Computed values

compound & symmetry & system & method & remark & result \\
\hline
Co4Pd5PtNi2 & P1, No. 1 & - & EAM (force field) & - & bulk modulus B0 187 GPa \\
TiRh2Sn & I4/mmm, No. 139 & (100) face, 8.2 Å film & r2SCAN+SOC & - & work function φ 4.31 eV \\
GaB2P2Sb & P3m1, No. 156 & (11-20) face, 9.0 Å film & GGA-PBEsol & - & ionization potential 4.86 eV \\
Ti2Ag & I4/mmm, No. 139 & substitutional Al impurity at the Ti site, 1 in 18 & LDA & doubtful: it includes the strain energy of another functional's geometry & energy of substitution -0.59 eV \\
RuSeTe & P2_1/c, No. 14 & - & GGA-PBEsol & - & bulk modulus B0 134 GPa \\
Cs2CeI3Br3 & P1, No. 1 & - & MS2 & doubtful: it includes the strain energy of another functional's geometry & E_f -1.72 eV atom⁻¹ \\
Pd5AuCu2 & I4/mmm, No. 139 & substitutional Ag impurity at the Cu site, 1 in 8 & r2SCAN+rVV10 & - & energy of substitution 0.14 eV \\
Fe4Ir2GaGe & P-4m2, No. 115 & neutral Fe vacancy (site 1 of 3), 32-atom cell & PBEsol+DMFT & - & largest paramagnetic-state d-shell local moment at long times 2.554 μ_B; largest instantaneous d-shell moment m_inst 2.768 μ_B \\
HfZr3Pd4Ge4 & Pm & - & PET-OMat-S+D3(BJ) (machine-learned potential) & - & E_f -0.94 eV atom⁻¹ \\
Cr2Pd3Pt3 & Fmmm & - & GGA-PBEsol & doubtful: a label or description may not fit the structure that was computed & magnetocrystalline anisotropy per atom (positive favours an easy axis over an easy plane) 0.612 meV atom⁻¹; magnetocrystalline anisotropy energy density (positive for an easy axis) 6.904 MJ/m³; element-resolved orbital moment for the most magnetic element 0.099 μ_B \\
TaNi6Zn & P4/mmm, No. 123 & substitutional Nb impurity at the Ta site, 1 in 4 & MACE-MPA-0 (machine-learned potential) & - & energy of substitution 0.33 eV \\
TiSi3O8 & Pmmm, No. 47 & - & HSE & - & calculated largest gap near EF 2.703 eV; calculated HOMO-LUMO gap 2.703 eV \\
MoNi7 & P-6m2, No. 187 & neutral Ni vacancy (site 1 of 3), 24-atom cell & HSEsol & - & N(E) within ~0.4 eV of EF 0.630 states/eV per atom \\
MnRu5Al4 & P4/mmm, No. 123 & neutral Ru vacancy (site 2 of 3), 40-atom cell, from the pure elements & GGA-PBEsol & - & formation energy 2.13 eV \\
TiTaCo2Al4 & Pmm2, No. 25 & neutral Ta vacancy, 32-atom cell, from the pure elements & r2SCAN+rVV10 & - & formation energy 1.42 eV \\
IrAsTe & P2_13, No. 198 & - & r²SCAN & - & calculated direct band gap 1.635 eV \\